DFT results

- Y$_{2}$Cu$_{2}$GeSn (P3m1): PET-OMAD-S (machine-learned potential) heat of formation -0.7 eV atom⁻¹
- W-Cr compound W$_{3}$Cr$_{5}$ (P4/mmm): MACE-MPA-0 (machine-learned potential) heat of formation 0.1 eV atom⁻¹
- Cd$_{4}$S$_{3}$Te (Pmn2$_{1}$): PET-OMat-S (machine-learned potential) heat of formation -0.6 eV atom⁻¹
- Ag$_{2}$InAlS$_{2}$Se$_{2}$ (C2): PET-OMat-S (machine-learned potential) heat of formation -0.6 eV atom⁻¹
- BaTiN2 (P4/nmm, #129): optB88-vdW heat of formation -1.8 eV atom⁻¹
- GeSi$_{13}$ (R3m): HSE06 (remark: doubtful: it includes the strain energy of another functional's geometry) heat of formation 0.0 eV atom⁻¹
- LiIrS$_{2}$ (lithium iridium sulfide) (R$\bar{3}$m): SCAN (remark: doubtful: it includes the strain energy of another functional's geometry) heat of formation -0.9 eV atom⁻¹
- NaLuRuH$_{6}$ (sodium lutetium ruthenium hydride) (F$\bar{4}$3m): r2SCAN heat of formation -0.6 eV atom⁻¹
- ScAgOSe (P4/nmm): r2SCAN heat of formation -2.0 eV atom⁻¹
- Sr2PdAgP2 (P-6m2): PBEsol heat of formation -0.9 eV atom⁻¹
- LuInW$_{2}$O$_{8}$ (lutetium indium tungsten oxide) (P$\bar{3}$m1): PBEsol heat of formation -2.3 eV atom⁻¹
- BaScAgS2Se (Cmcm): SevenNet-0 (machine-learned potential) heat of formation -1.5 eV atom⁻¹
- GeSi4C5 (P3m1): LDA heat of formation -0.1 eV atom⁻¹
- Li$_{2}$MgGeSeS$_{3}$ (P1): PBEsol heat of formation -1.0 eV atom⁻¹
- CaSn2S3 (I4/mmm): r2SCAN heat of formation -1.1 eV atom⁻¹
- Pb5SnS5Te (P3m1): LAK (remark: doubtful: it includes the strain energy of another functional's geometry) heat of formation -0.6 eV atom⁻¹
- In$_{5}$AlSb$_{6}$ (indium aluminum antimonide) (P$\bar{4}$m2): revTPSS (remark: doubtful: it includes the strain energy of another functional's geometry) heat of formation 0.0 eV atom⁻¹
- Zn-Sc-Zr compound ZnScZr$_{2}$ (P4mm): LDA heat of formation -0.2 eV atom⁻¹
- Ni-Co-In compound Ni$_{2}$CoIn$_{3}$ (Cmmm): optB88-vdW heat of formation -0.1 eV atom⁻¹
- FeNbO4 (Pnc2): TPSS (remark: not the ground state; doubtful: it includes the strain energy of another functional's geometry) heat of formation -2.0 eV atom⁻¹
- Sr$_{4}$Te$_{2}$BrCl$_{3}$ (Cm): HSE06+D3(BJ) heat of formation -2.5 eV atom⁻¹
- MgZn$_{2}$S$_{3}$ (magnesium zinc sulfide) (P6$_{3}$mc): HSE06 heat of formation -1.1 eV atom⁻¹
- Cs2RbInI4 (P2/m): r2SCAN heat of formation -1.6 eV atom⁻¹
- TiGe (titanium germanide) (P6$_{3}$/mmc): RPA@r²SCAN heat of formation -0.4 eV atom⁻¹
- Mg$_{3}$Hg$_{3}$S$_{4}$Se$_{2}$ (P3m1): LDA (remark: doubtful: it includes the strain energy of another functional's geometry) heat of formation -0.8 eV atom⁻¹
- Sb3Al2AsN2P2 (Cm): SG4 heat of formation 0.0 eV atom⁻¹
- Hf$_{4}$Al$_{2}$CN (P$\bar{3}$m1): optB86b-vdW heat of formation -1.0 eV atom⁻¹
- Zn$_{5}$S$_{2}$Se$_{2}$Te (R3m): vdW-DF-C09 heat of formation -0.6 eV atom⁻¹
- MgCd2ZnS4 (R3m): PBEsol heat of formation -0.9 eV atom⁻¹
- PdTeSe (Pmn2$_{1}$): SCAN heat of formation -0.3 eV atom⁻¹
- Ga$_{2}$Al$_{3}$As$_{5}$ (gallium aluminum arsenide) (Cm): SevenNet-0 (machine-learned potential) heat of formation -0.4 eV atom⁻¹
- HfIr5Al4 (P4/mmm): SevenNet-0 (machine-learned potential) heat of formation -1.0 eV atom⁻¹